Computed values

transition-state theory on HSE06-D3(BJ)//r²SCAN+rVV10 predicts that the reaction OH* + aniline → NHPh* + H2O on Si(100)-(2×1):OH,H (one pair per dimer, OH confined to one side of the dimer row) (at a gas pressure of 10 Pa, in a 1.18 nm² simulation cell) (remark: r2SCAN+rVV10 missed its lab check on sticking probabilities; with estimated vibrations) has a k_B T² d ln k/dT for the reaction from the adsorbed state at 250 °C of 1.56 eV, a log10 of the first-order rate constant for reaction of the adsorbed species, in s⁻¹, at 250 °C of -3.0, a log10 of the backward rate constant (s⁻¹) at 250 °C of 1.3 and a log10 of the reaction probability per surface collision at 250 °C of -13.7.
DFT-PBEsol gives V2GeC MAX phase (at the r2SCAN equilibrium geometry) a ballistic-limit conductance per cross-sectional area, current crossing the (0001) plane of 0.700 ×10¹⁵ S/m², a ballistic-limit conductance per cross-sectional area, current crossing the (10-10) plane of 0.736 ×10¹⁵ S/m², a ballistic-limit conductance per cross-sectional area, current crossing the (11-20) plane of 0.734 ×10¹⁵ S/m² and a ballistic-limit conductance per cross-sectional area, current crossing the (10-11) plane of 0.734 ×10¹⁵ S/m².
PBEsol on r²SCAN+rVV10 geometries gives rutile TiO2 with 1 Sn for Ti in 8 formula units ((110) film at +2% biaxial strain, space group Cm, the ideal rutile cell's axes a ≤ b) (remark: this method missed its lab check) an optical relative permittivity parallel to a of 6.47, a high-frequency dielectric constant along b of 6.47 and an optical permittivity ε_∞ along c of 7.77.
PBEsol + Boltzmann transport with a constant mean free path gives L10 GaTi (at the r2SCAN equilibrium geometry) (remark: not checked against measurements) a [ρ(B) − ρ(0)]/ρ(0) (orbital, B ⊥ J, mean of three axes, Bλ = 100 T nm) of 0.57 %, a [ρ(B) − ρ(0)]/ρ(0) (orbital, B ⊥ J, mean of three axes, Bλ = 1000 T nm) of 20 %, a longitudinal orbital magnetoresistance Δρ/ρ at Bℓ = 100 T nm, averaged over three axes of 0.31 % and a longitudinal orbital magnetoresistance Δρ/ρ at Bℓ = 1000 T nm, averaged over three axes of 8.6 %.